Calculated properties

HISS run on O_i point defect near the interface of a-Al2O3 on a-In3GaZn2O8, 5.0 Å from interface 2 in a-Al2O3, coordinated by 2 Al and 1 O in the 0 charge state and by 3 Al in the -2 charge state (remark: one site in one model; its depth differs with its charge; the same calculation in HSE06 missed its lab check) finished: E(0/-2) − E_V, with E_V of amorphous In3GaZn2O8 = 2.09 eV
DFT-HSE06 run on zinc blende SiGe (space group F-43m, no. 216), substitutional P on the Ge site complexed with substitutional P on the Si site, an ordered alloy, charge +1, spin 1/2, about C3v symmetry, nucleus: Ge with 4 Si at 2.40 Å, 5.98 Å from the atom with the most spin, mean of 3 alike finished: Voronoi atomic spin population ρ = 0.012 electrons, PAW-sphere s spin population of the atom = 0.002 electrons, PAW-sphere p spin population of the atom = 0.004 electrons
HSE06 on r2SCAN+rVV10 geometries run on polar orthorhombic (Pca21) HfO2 with Y on 12.5% of the cation sites and compensating vacancies on 3.12% of the O sites, (111) film at +2% biaxial strain, one quasi-random Hf28Y4O62 cell, uniform polarization reversal with oxygen crossing the cation planes, through Pbcm (remark: not checked against measurements) finished: switching barrier E_b = 218.6 meV per formula unit
DFT-HSE06 run on wurtzite AlN (space group P63mc), Ti on Al's site next to Y on Al's site, in its lowest form at each charge (remark: not checked against measurements) finished: ε(-/0) − E_v = 4.85 eV, pressure dependence of the (0/-1) level above E_V, d(E_T − E_V)/dP = 12 meV/GPa, pressure dependence of the (0/-1) level depth below E_C, d(E_C − E_T)/dP = 31 meV/GPa
PBEsol on r2SCAN geometries run on zinc interstitial in amorphous Ta4N, initial guess: largest voids, structure relaxed, mean across sites (remark: the same calculation in r2SCAN missed its lab check; a learned potential made the glass; single hops understate the barrier to diffusion) finished: energy barrier of the most facile single hop = 2.39 eV, solution energy at the saddle point of the lowest-barrier hop, relative to bulk Zn = 2.17 eV
HSE06 ΔSCF on r2SCAN+rVV10 geometries run on bare zinc-blende ZnS(110), C atom (bonded to H and 2 C) of intact adsorbed acetylacetone (enol), coverage = 0.82/nm2 (remark: its lab check passed, but had no case like this; less sure, as electrons probably drifted into a level that the hole pulls down) finished: C 1s binding energy (referenced to the vacuum level of the adsorbate-free surface, calibrated to one measured line) = 290.66 eV
PBEsol ΔSCF on HSE06 geometries run on slab of GaN with Si3N4-covered polar faces, N atom (bonded to 4 Si at 1.86 to 1.95 Å; 3.2 Å from the defect's centre; 3.8 Å into the amorphous Si3N4 from the interface at the Ga face (0001) of GaN) at an N vacancy (charge +1; 5.3 Å into the amorphous Si3N4 from the interface at the N face (000-1) of GaN) in a stack (remark: atoms' shifts narrowly missed their lab check; one small model of the interface; includes a wider rearrangement of the stack; atoms move off their sites; a bond of the stack has broken; includes this model's interface dipole) finished: N 1s binding energy shift referenced to the average in the interior of defect-free GaN = 1.44 eV, initial-state contribution to the N 1s core-level shift relative to the mean line position inside defect-free GaN = 1.09 eV, core-hole screening term in the nitrogen 1s photoemission shift from the mean line inside the GaN before the defect is introduced = 0.35 eV
rev-vdW-DF2 run on Si2Cl6 adsorbed on Cl-precovered (8.1 nm⁻²) Si-terminated CoSi2(111), lateral cell area: 1.12 nm² (remark: the surface itself rearranges) finished: intramolecular Cl–Si bond length of the adsorbed species = 2.05 Å, d_Si–Si of the adsorbed species = 2.34 Å
r2SCAN+rVV10 run on amorphous As2Se3, reaction As-As + H2 → As-H + H-As of one molecule with one As-As bond, at one 2.54 Å bond picked for a low product, with the attacked As bonded to 2 Se and 1 As, and the leaving As to 2 Se and 1 As at angles of 84° and 114° to the bond, before the molecule comes (remark: a learned potential made the glass) finished: net atomic charge on the attacked As (Bader) = 0.32 e, leaving As Bader charge = 0.35 e
r2SCAN+rVV10//rev-vdW-DF2 run on reaction Ru(cymene)(chd)* → Ru(chd)* + cymene* on Ru(10-11), chd: 1,3-cyclohexadiene, cymene: p-cymene (remark: the same calculation in rev-vdW-DF2 missed its lab check; the program warned about an electronic state; the path may rise further; only an estimate, as no saddle converged) finished: energy barrier for the surface reaction from the adsorbed initial state = 1.38 eV, transition-state energy relative to the gas-phase reactant = -1.12 eV
BEEF-vdW on rescaled rev-vdW-DF2 geometries run on B adatom on the Sc-terminated ScSi(010) surface, c < a < b setting, B coverage 1.7 nm⁻², lowest-energy site (remark: the same calculation in rev-vdW-DF2 missed its lab check on pure metals) finished: adsorption energy for BH3(g) + * → B* + 3/2 H2(g) (negative if exothermic) = 0.76 eV
DD-PBE0 on HSE06 geometries run on bixbyite In2O3 (space group Ia-3), Mg on In's site next to Ti on In's site, charge +1, spin 1/2, on the In site with 6 O at a mean 2.18 Å and the In site with 6 O at a mean 2.19 Å, about C1 symmetry, nucleus: In with 5 O at 2.10 to 2.20 Å, 2.63 Å from the atom with the most spin (remark: a lower, rearranged state exists; the isotropic part lacks core polarization) finished: ¹¹⁵In isotropic hyperfine constant = -122 MHz, ¹¹⁵In anisotropic HF coupling A_aniso (A∥ = A_iso + 2A_aniso) = 1.15 MHz
r2SCAN+rVV10 run on perovskite SrZrO3 with 1 W substituting for Zr and 1 Sr vacancy per 8 formula units, most stable of the configurations tested, unstressed, P1 space group (remark: not checked against measurements) finished: effective coordination number of Zr = 5.9, greatest distance of any Zr atom from its ideal site = 0.12 Å, average W–ligand bond length = 1.930 Å, shortest bond distance involving tungsten = 1.905 Å, effective coordination number of W = 6, greatest distance of any W atom from its ideal site = 0.05 Å
transition-state theory on rev-vdW-DF2//r2SCAN+rVV10 run on β-Si3N4(0001) surface with 6.0 NH2/nm² and 6.0 NH/nm², reaction N-Zr(NEtMe)3* + N2H4 → N-Zr(NEtMe)2(NHNH2)* + HNEtMe (co-reactant's ligand exchange; following N-H* + Zr(NEtMe)4 → N-Zr(NEtMe)3* + HNEtMe; the grafted Zr is bonded to one NH and one NH2 of the surface), lateral cell size 1.50 nm² (remark: r2SCAN+rVV10 missed its lab check on barriers) finished: lg(k/s⁻¹) for passage over the barrier from the adsorbed state at 100 °C = -1.2, lg(k/s⁻¹) for passage over the barrier from the adsorbed state at 200 °C = 1.8, lg(k/s⁻¹) for passage over the barrier from the adsorbed state at 300 °C = 3.7, lg(k/s⁻¹) for passage over the barrier from the adsorbed state at 400 °C = 5.1
HSE06-D3(BJ)//r2SCAN+rVV10 run on α-cristobalite SiO2(101) with 4.9 single silanols per nm², reaction O-SiMe2(OMe)* + O3 → O-SiMe(OMe)(OOOMe)* (oxidant's insertion; following O-H* + SiMe2(OMe)2 → O-SiMe2(OMe)* + MeOH; the grafted Si is bonded to one O of the surface), 1.63 nm² cell (remark: not checked against measurements) finished: E_ads before reaction (negative = bound) = -0.23 eV, reaction energy relative to the separated reactants = -2.99 eV
r2SCAN on HSE06 geometries run on o-HfO2 (space group Pca21, no. 29), substitutional Mg on the Hf site complexed with substitutional Sc on the Hf site, charge 0, spin 1/2, about C1 symmetry, nucleus: Hf with 7 O at 2.05 to 2.21 Å, 2.16 Å from the atom with the most spin (remark: a lower, rearranged state exists; the electron may be partly the host's own) finished: Voronoi atomic spin population ρ = -0.015 electrons
r2SCAN on HSE06 geometries run on monoclinic ZrO2 (space group P21/c, no. 14), substitutional Al on the Zr site complexed with a F interstitial defect, charge -1, spin 1/2, about C1 symmetry, nucleus: O with 3 Zr at 2.05 to 2.11 Å, 4.6 Å from the atom with the most spin (remark: this charge is never the stable one) finished: electric quadrupole interaction constant eQV_zz/h of O-17 = -0.67 MHz, Voronoi atomic spin population ρ = 0.022 electrons
DFT (LDA) run on Al-substituted polar orthorhombic HfO2 with Al on 12.5% of cation sites and 3.12% of the O sites vacant to compensate it, (111) film, -2% biaxial strain, Hf28Al4O62 SQS cell, homogeneous polarization switching via the tetragonal phase (remark: not checked against measurements; a more distorted form of the stress-free polar phase is lower; the tetragonal structure is distorted) finished: switching barrier E_b = 17.3 meV per formula unit, reaction energy of polarization switching, E_final − E_initial, without dopant rearrangement = -2.5 meV per formula unit, spontaneous polarization P_s (half the switched charge along c) = 45.6 μC/cm²
PBEsol ΔSCF on r2SCAN+rVV10 geometries run on clean Cu(111), surface Cu atom (bonded to H and 9 Cu, and to Si of the adsorbate; 0.1 Å above the adsorbate-free surface's top heavy atom) beside reacted SiH2Br2 (split into BrH2Si (on Cu) and Br (on Cu)), coverage = 1.14/nm2 (remark: its lab check passed, but had no case like this; other products may be lower) finished: binding energy of the Cu 2p3/2 photoemission line (zero at the Fermi level, calibrated using one measured line) = 933.04 eV, ΔE_B(Cu 2p3/2) relative to the substrate line = 0.23 eV
r2SCAN+rVV10 run on GaN(10-10) with one NH2 on each surface Ga atom and one H on each surface N atom, N atom (in CH5GaN; bonded to 2 H and Ga; accepting 2 H bonds from N) of the adsorbed product of the step N-GaMe2* + NH3 → N-GaMe(NH2)* + CH4 (earlier: GaMe3 binds at N-H and loses Me as CH4), coverage = 1.01/nm2 (remark: the product may have lower forms) finished: internuclear distance of the nitrogen-hydrogen bond = 1.02 Å, internuclear distance of the nitrogen-gallium bond = 1.92 Å, shortest accepted hydrogen-bond distance r(H···A) with N as donor = 2.13 Å, z − z(top heavy atom of the adsorbate-free surface) = 0.8 Å
r2SCAN with a full core hole run on amorphous ternary oxide containing indium and gallium in a mole ratio of 2 to 1, O atom (neighbours Ga at 1.90 Å (which has 5 O), In at 2.03 Å (4 O), In at 2.04 Å (5 O)), defect-free quenched configuration #1, spectral broadening 1 eV, measured ZnO peak used as the energy calibration standard (remark: not checked against measurements; a learned potential made the glass) finished: σ_peak (O K-edge absorption, 1st of 4 peaks) = 0.95 Mb, X-ray absorption cross-section σ at the 2nd of 4 O K-edge peaks = 0.84 Mb, oxygen K-edge X-ray absorption cross section at peak 3 of 4 = 0.44 Mb, O K-edge XAS intensity at the top of peak 4 of 4 (as a cross section) = 0.49 Mb
DFT-r2SCAN run on regular Si-Si bond plus Cl near the Si4O5N2-on-Si(001) interface, d_int = 1.0 Å (in Si, from interface #1) (remark: one site in one model; the passivant doesn't stay bonded at the defect; not checked against measurements) finished: binding energy relative to an isolated Cl atom with the Fermi level at Si midgap (positive = bound) = 2.11 eV, chlorine binding energy referenced to the free atom for a Fermi level at the silicon conduction band edge (positive when bound) = 2.49 eV
G0W0@ωB97X-D3(BJ)//ωB97X-D3(BJ) run on gaseous Ir(MeCp)(CO), name: carbonyl(methylcyclopentadienyl)iridium (remark: not checked against measurements; a ground state's spin is unsure) finished: binding energy of the occupied level numbered 7 from the HOMO, degenerate sets counted once = 9.5 eV, binding energy of the occupied level numbered 8 from the HOMO, degenerate sets counted once = 10.0 eV, binding energy of the occupied level numbered 9 from the HOMO, degenerate sets counted once = 10.5 eV, binding energy of the occupied level numbered 10 from the HOMO, degenerate sets counted once = 10.9 eV, binding energy of the occupied level numbered 11 from the HOMO, degenerate sets counted once = 13.0 eV, binding energy of the occupied level numbered 12 from the HOMO, degenerate sets counted once = 13.3 eV
HSE06 ΔSCF on r2SCAN geometries run on quartz-type GeO2, Ge-site vacancy complexed with a H interstitial defect, charge -3, atom: Ge with 5 O at 1.78 to 1.92 Å and 1 Ge at 2.69 Å, 1.9 Å from the defect (remark: such values missed their lab check; an unsure alignment) finished: Ge 2p BE shift vs. pristine crystal = -2.06 eV
PBEsol ΔSCF on HSE06 geometries run on amorphous Al2O3 capped with amorphous ZrO2, Zr atom (bonded to 6 O at 2.01 to 2.18 Å; 2.7 Å from the defect's centre; 3.0 Å into the amorphous ZrO2 from the interface) at interstitial H (charge +1; 4.1 Å into the amorphous ZrO2 from the interface) in a stack (remark: atoms' shifts narrowly missed their lab check; one small model of the interface) finished: Zr 3d binding energy shift relative to the average inside the defect-free amorphous ZrO2 = 0.08 eV, initial-state component of the Zr 3d binding-energy shift, referenced to the average peak position inside the pristine a-ZrO2 = -0.05 eV, ΔBE(Zr 3d), final-state component, w.r.t. avg. BE inside defect-free a-ZrO2 = 0.13 eV
r2SCAN with semicore states run on amorphous In-Zn oxide (In:Zn = 1:3), O atom (bonded to 2 In and 2 Zn at 1.97 to 2.27 Å), defect-free, quenched sample 5 (remark: such values missed their lab check; a learned potential made the glass) finished: ¹⁷O quadrupole coupling C_Q (eQV_zz/h) = -2.46 MHz
LAK with a full core hole on r2SCAN geometries run on amorphous In-Ga oxide (In:Ga = 1:5), O atom (neighbours Ga at 1.83 Å (which has 4 O), Ga at 1.86 Å (4 O), In at 2.07 Å (5 O)), defect-free, quenched sample 6, 1 eV broadening, energy scale calibrated to ZnO's measured peak (remark: not checked against measurements; a learned potential made the glass) finished: σ_peak (O K-edge absorption, 1st of 3 peaks) = 1.12 Mb, X-ray absorption cross-section σ at the 2nd of 3 O K-edge peaks = 0.63 Mb, oxygen K-edge X-ray absorption cross section at peak 3 of 3 = 0.39 Mb
LAK on r2SCAN geometries run on amorphous In-Ga-Zn-O (In:Ga:Zn = 2:1:3), Zn atom (bonded to 4 O; 3.47 Å from the defect) at interstitial H (charge -1; as a hydroxyl; nearest metals Zn at 2.5 Å, Ga at 2.7 Å, Zn at 2.7 Å, In at 2.9 Å and In at 2.9 Å) (remark: such values missed their lab check; a learned potential made the glass; it may ionize in a larger cell; metals trap two of the electrons, and in HSE06 such forms are almost never as stable as charge +1; includes a lasting rearrangement of the glass) finished: C_Q (e²qQ/h) of ⁶⁷Zn = 29.6 MHz
DFT (LDA) run on monolayer SnGeSSe in the SnS structure (Ge, S above, Sn, Se below), high-symmetry nonpolar form, at the FE lattice parameters (remark: not checked against measurements) finished: total energy with respect to the polar structure = 178.46 meV per 4-atom cell
PBE0-D3(BJ)//ωB97X-D3(BJ) run on the gas-phase protolysis Ru(CH3)Cp(CO)2 + HI → Ru(CH3)I(CO)2 + CpH (remark: the same calculation in ωB97M-V missed its lab check on transition metals' reaction enthalpies) finished: ΔH_rxn at 298 K = 90.0 kJ/mol
LAK on r2SCAN geometries run on amorphous In-Ga-Zn-O (In:Ga:Zn = 1:2:1), Ga atom (bonded to 5 O at 1.88 to 2.01 Å), defect-free, melt-quenched sample 8 (remark: such values missed their lab check; a learned potential made the glass; the sign means little, as η is near 1) finished: C_Q (e²qQ/h) of ⁷¹Ga = 10.1 MHz
r2SCAN+rVV10//rev-vdW-DF2 run on sublimation In2(dmae)2(Me)4(s) → In2(dmae)2(Me)4(g), molecular crystal, space group Pna21 (remark: the same calculation in rev-vdW-DF2 missed its lab check on differences between like compounds) finished: magnitude of the static lattice energy (vibrations neglected) = 127.3 kJ/mol, ΔH_subl at T = 298 K = 122.8 kJ/mol